- Mo3Te8Ti [Pm, monoclinic], free-standing 2D crystal, 1 layer: DFT (LDA) (remark: doubtful: it includes the strain energy of another functional's geometry) formation energy -0.26 eV per atom